Computed values

At the hybrid DFT (HSE06) level, InAl2GaAs2P2 [Pmm2] shows a volume of 23 Å³ per atom.